DFT results

HSE06 gives the point defect Ga_{In} in Y-Cu-In compound YCu4In (No. 216) (substituted fraction x = 1/4) a calculated gap between filled and empty levels of 0.000 eV.
HSE06 gives Te substituting for I in a sheet of InPbClI2 (25% Te) a calculated gap between filled and empty levels of 0.000 eV.
LC-ωPBE gives the neutral point defect Vac_{Ga} in ordered Ga0.4Al0.6N (No. 119) (simulation box of 50 atoms) a calculated gap between filled and empty levels of 5.328 eV, a net spin moment of the cell of 3 μB and a largest spin moment on one atom of 0.676 μB.
HSE06 predicts that the neutral point defect Vac_{Sn} (next to 3 Si and 1 Sn) in Sn2Ge2Si3 (No. 8) (simulation box of 42 atoms) has a calculated gap between filled and empty levels of 0.000 eV.